First-principles data

At the DFT-HSE06 level, Ag on the Li site (AgLi) in ferroelectric LiNbO₃ (1 of 8 replaced) shows a computed largest energy gap near the Fermi level of 3.900 eV and a computed electronic gap between occupied and empty levels of 3.900 eV. When undoped LiNbO3 (trigonal, R3c) is measured, the band gap is 4.2 eV (single crystal). At the DFT-PBEsol level, Hf on the Nb site (HfNb) in fergusonite LaNbO₄ (1 of 4 replaced) shows a net spin magnetisation per cell of 0.903 μB and a largest single-site spin moment (m_max) of 0.181 μB. According to DFT-HSE06, a tetragonal NbCo₄Al₅(1 1 0) slab (P4/mmm) (slab thickness = 8.0 Å) has a work function Φ of 4.54 eV. At the DFT-PBEsol level, a neutral Ga antisite on the Cu site (GaCu) in monoclinic ordered CuGaSe₀.₅Te₁.₅ (C2) (vs. pure elements, 32 atoms/cell) (remark: doubtful) shows a ΔEf of 1.30 eV. According to DFT-HSE06, monoclinic Cs₂PbGeSb₂ (Cm) has a D_calc of 5.461 g/cm3, an average nearest-neighbor distance of 3.131 Å, a cell parameter a of 29.14 Å, a cell length b of 4.439 Å, a c-axis lattice parameter of 7.683 Å and a conventional unit-cell parameter β of 105.0 °. At the PBEsol+DMFT level, cubic TiMoCoAl (F-43m) shows a max. long-lived d moment (PM state) of 0.475 μB and an instantaneous d-shell moment (maximum over sites) of 1.743 μB. According to DFT-r2SCAN, Mn5Fe7Co2Ge2 (Pm) has a net magnetic moment μ of 2.20 μ_B/atom. At the r2SCAN+SOC level, a tetragonal Rh₅Pt₂(1 0 1) slab (I4/mmm) (slab thickness = 8.0 Å) shows a work function Φ of 4.82 eV.